First-principles data

Within r2SCAN+rVV10, a single P adatom on Al(111) (remark: not checked against measurements) is found to have an adsorption energy referenced to the isolated gas-phase atom (negative if bound) of -4.428 eV.
Within PBEsol, Hf/Pt(111) (single adatom) (remark: the same calculation in r2SCAN+rVV10 missed its lab check on metal adatoms) is found to have an adsorption energy referenced to the isolated gas-phase atom (negative if bound) of -8.652 eV.
an isolated W adatom on Rh(111) covered with 0.25 ML of C was studied in RPBE (remark: the same calculation in r2SCAN+rVV10 missed its lab check on metal adatoms; the adatom is metastable, as it's lower once it enters or rearranges the surface; the added element's arrangement is assumed), where its adsorption energy referenced to the isolated gas-phase atom (negative if bound) equals -7.241 eV.
an isolated N atom on a single MoSe2 layer was studied in HSE06+D3(BJ)//r2SCAN+rVV10 (remark: not checked against measurements; the adatom is metastable, as it's lower once it enters or rearranges the surface), where its adsorption energy referenced to the isolated gas-phase atom (negative if bound) equals -1.804 eV.